Calculated properties

* O vacancy decorated with 2 F atoms near the amorphous HfO2/amorphous In3GaZn2O8 interface, 0.5 Å into the amorphous In3GaZn2O8 from interface 2: HSE (remark: one site in one model) net spin moment (charge state 0) 0.00 μB
* O vacancy with added 2 F near the interface of amorphous SiO2 on amorphous InGaZnO4 (model 2), 5.7 Å into the amorphous SiO2 from interface 1: HSE (remark: one site in one model) net spin moment (charge state 0) 0.00 μB
* Ge vacancy near the interface of SiO2 on relaxed Si0.75Ge0.25(001), 7.9 Å into the Si0.75Ge0.25 from interface 1, at a site bonded to 1 Ge + 3 Si: HSE (remark: one site in one model) net spin moment (charge state -1) 1 μB, shortest distance across the vacancy, Si-Si (charge state -1) 2.84 Å, largest Hirshfeld spin of one atom, on Si (charge state -1) 0.45 μB
* interstitial Co in 42% H a-SiC:H, charge +1, mean over cells' lowest sites: r²SCAN (remark: the glass is a bond-switching model) net spin moment 1.3 μB
* interstitial carbon close to the interface of SiO2 with the (1-100) face of 4H-SiC, 0.1 Å into the amorphous SiO2 from interface 1, bonded to 1 C + 1 O + 1 Si at charge +2, bonded to 1 C + 3 Si at charge -2: HSE (remark: one site in one model) net spin moment (charge state -1) 1 μB, length of the C atom's shortest bond, to C (charge state -1) 1.476 Å, intrinsic atomic orbital (IAO) charge of the C atom (charge state -1) -0.68 e, largest Hirshfeld spin of one atom, on C (charge state -1) 0.48 μB
* oxygen interstitial close to the amorphous HfO2/amorphous InGaZn4O7 interface, 4.3 Å into the amorphous HfO2 from interface 1, bonded to 2 Hf + 1 O at charge +2, bonded to 3 Hf at charge -2: HSE (remark: one site in one model) net spin moment (charge state +1) 1 μB, length of the O atom's shortest bond, to O (charge state +1) 1.295 Å, intrinsic atomic orbital (IAO) charge of the O atom (charge state +1) -0.18 e, largest Hirshfeld spin of one atom, on O (charge state +1) 0.50 μB
* O-deficient site (V_O) with added N close to the a-Al2O3/a-SiO2 interface, 0.6 Å into the amorphous Al2O3 from interface 1: HSE (remark: one site in one model) net spin moment (charge state 0) 1 μB, length of the N atom's shortest bond, to Si (charge state 0) 1.694 Å, intrinsic atomic orbital (IAO) charge of the N atom (charge state 0) -0.79 e, largest Hirshfeld spin of one atom, on N (charge state 0) 0.76 μB
* Ta on W's site in free-standing monolayer WSe2 (2H) under 2% biaxial tension: HSE (remark: the spin is unsure; such sites, shapes and spins missed their lab check) net spin moment (charge +1) 2 μB
* an N vacancy with added O near the interface of Al2O3 on GaN(0001), 1.5 Å into the GaN from interface 1, the Ga face, (0001), of GaN against Al2O3: HSE (remark: one site in one model) net spin moment (charge state -1) 0.00 μB, length of the O atom's shortest bond, to Ga (charge state -1) 1.904 Å, intrinsic atomic orbital (IAO) charge of the O atom (charge state -1) -0.75 e
* Si vacancy near the SiO2/Si(001) interface (model 3), 2.0 Å into the Si from interface 2, at a site bonded to 4 Si: HSE (remark: one site in one model; the defect moves or rebonds away from this site) net spin moment (charge state -1) 1 μB, shortest distance across the vacancy, Si-Si (charge state -1) 2.39 Å, largest Hirshfeld spin of one atom, on Si (charge state -1) 0.50 μB
* O vacancy near the SiO2/GaN interface, polar faces of GaN, 5.8 Å into the amorphous SiO2 from interface 1, the Ga face, (0001), of GaN against SiO2, at a site bonded to 2 Si: HSE (remark: one site in one model) net spin moment (charge state 0) 0.00 μB, shortest distance across the vacancy, Si-Si (charge state 0) 2.54 Å
* a Si dangling bond (backed by two Si and one O) with added Cl near the interface of HfO2 on Si(001), 0.5 Å into the Si from interface 1, the upper (001) face of Si against HfO2: HSE (remark: one site in one model; the passivant also bonds to other atoms) net spin moment (charge state 0) 0.00 μB, length of the Cl atom's shortest bond, to Si (charge state 0) 2.079 Å, intrinsic atomic orbital (IAO) charge of the Cl atom (charge state 0) -0.26 e
* an O vacancy with added H near the interface of amorphous Al2O3 on amorphous InGaZnO4, 2.0 Å into the amorphous Al2O3 from interface 1: HSE (remark: one site in one model) net spin moment (charge state +1) 0.00 μB, length of the H atom's shortest bond, to Al (charge state +1) 1.674 Å, intrinsic atomic orbital (IAO) charge of the H atom (charge state +1) -0.25 e
* hydrogen interstitial close to the amorphous Al2O3/amorphous In3GaZn2O8 interface, 0.2 Å into the amorphous Al2O3 from interface 2, bonded to 1 O at charge +1, bonded to 1 Ga at charge -1: HSE (remark: one site in one model; its depth differs with its charge) net spin moment (charge state +1) 0.00 μB, length of the H atom's shortest bond, to O (charge state +1) 0.984 Å, intrinsic atomic orbital (IAO) charge of the H atom (charge state +1) 0.38 e
* OH on Te's site in free-standing monolayer 2H-MoTe2: HSE (remark: the same atoms are lower as another defect; may be a broken-symmetry spin state; such sites, shapes and spins missed their lab check) net spin moment (charge 0) 1 μB, net spin moment (charge -2) 1 μB
* O vacancy near the monoclinic-HfO2(001)/amorphous-SiO2 interface, 4.8 Å into the amorphous SiO2 from interface 1, at a site bonded to 2 Si: HSE (remark: one site in one model) net spin moment (charge state 0) 0.00 μB, shortest distance across the vacancy, Si-Si (charge state 0) 2.47 Å